Ti3Pd5 in P4/mmm by BEEF-vdW → elastic constant C33 225.9 GPa, elastic constant C44 57.93 GPa, Poisson's ratio (Hill average) 0.372
Rb2TaSBr5 in I4mm by HSE06 → theoretical band gap 2.86 eV
Mo4Ru6CoNi intermetallic in Cm, +1.5% uniaxial strain along [001], other dimensions held by HSE06 → density of states within about 0.4 eV of the Fermi level 0.742 states/eV per atom
MoMn2Ga in Fm-3m by AM05 → formation energy -0.12 eV per atom
ytterbium bismuth oxide YbBiO4 in I41/amd by PBEsol → lowest optical phonon at the zone centre (negative if imaginary) -52.33 cm⁻¹
calcium gold gallium selenide Ca2AuGaSe4 in I-42m by PET-MAD-S 1.6 (machine-learned potential) → volume 29.5 Å³ per atom
Ni3Pt4Cu intermetallic in P4/mmm, +3% uniaxial strain along [001] by HSE06 → magnetic moment 0.57 μB per atom
Cu2Bi2ZrO4Se2 in I4/mmm by r²SCAN+D3(BJ) → lattice constant a 3.760 Å, lattice constant c 23.63 Å, density 8.531 g/cm³, mean distance to the nearest neighbour 2.345 Å
Sc2PAs in P63/mmc by HISS+SOC → volume 19.8 Å³ per atom
CuIr7 intermetallic in Fm-3m, -1% biaxial strain in the (001) plane by GFN1-xTB (tight binding) → energy relative to the unstrained cell 2.218 meV/atom, mean in-plane stress, positive in tension -2.898 GPa
InSbS2 in R3m by rVV10 (remark: doubtful) → electron effective mass 0.35 electron masses
hafnium platinum germanide HfPt6Ge6 in P6/mmm, on the lattice of HfCo6Ge6 by PBEsol (remark: doubtful) → density of states within about 0.4 eV of the Fermi level 0.395 states/eV per atom
C6H6S6 in P21/c, +0.8% uniaxial strain along [010] by LDA → theoretical smallest direct gap 2.278 eV
Mn2IrRh2PtAl2 in P-4m2 by AM05 → magnetic moment 1.11 μB per atom
sodium gold chloride NaAuCl4 in P21/c by PET-OMAD-S+D3(BJ) (machine-learned potential) (remark: without LO-TO splitting) → highest zone-center phonon 373 cm⁻¹
Al2SSe2 in I41md, -3.6% uniaxial strain along [110] by r2SCAN → electron effective mass 0.43 electron masses